Formula & Space group & Theory & Result \\
\hline
Bi1 Ca3 Te1 & Cmce & r2SCAN+rVV10 & bulk modulus 36 GPa \\
B2 Lu1 O6 Sc1 & R-3 & r2SCAN & mean Bader basin volume (Lu) 11.8 Å³; mean Bader basin volume (Sc) 8.4 Å³; mean Bader basin volume (B) 1.5 Å³; mean Bader basin volume (O) 13.8 Å³ \\
LuGaTeO6 & P312 & r2SCAN & formation energy -2.22 eV/atom \\
VRu3 & P63/mmc & r2SCAN & states at the Fermi level 1.25 per eV per atom \\
Mg2 N8 Si5 & Cc & r2SCAN & hole mass (along b) 1.7 m_e; hole mass (at 34° from the normal to the bc plane) 2.2 m_e; hole mass (at 34° from c) 12 m_e \\
Rh3AuAl4 & P4/mmm & r2SCAN & plasma frequency 5.04 eV; rms Fermi velocity 7.54 ×10⁵ m/s; resistivity times mean free path 15.9 ×10⁻¹⁶ Ω m²; lowest plasma frequency 4.91 eV; highest plasma frequency 5.29 eV; resistivity times mean free path along best axis 14.6 ×10⁻¹⁶ Ω m² \\
Co1 Fe3 La2 & R-3m & r2SCAN & quadrupole coupling size (Co) 10.2 MHz; highest NQR line (Co) 2.18 MHz; field gradient Vzz (Fe) -5.45 ×10²¹ V/m²; field gradient's asymmetry (Fe) 0.20 \\
Ag1 Nb2 O6 & P21/c & r2SCAN & gap slope with pressure 9.8 meV/GPa; calculated gap slope with log volume -1.40 eV; log moment slope with log volume 0.04; hydrostatic bulk modulus 143 GPa \\